Calculated properties

Ir thermal ALD on Ir(100) with CpIr(cod) as precursor and O2 as co-reactant, doses: 10 Pa for 2 s then 100 Pa for 10 s, with 5 s purges, cod: 1,5-cyclooctadiene; a mean-field microkinetic model on rev-vdW-DF2 (worse than guessing on published processes) (remark: this model missed its lab check; the model has no sink for the precursor's carbon, so any that stays limits growth; no growth of Ir, with solid IrO2 favoured; that may be false, as this functional puts deposition too far uphill); net Ir growth per cycle (100 °C) 0.00 atoms/nm²; net Ir growth per cycle (200 °C) 0.00 atoms/nm²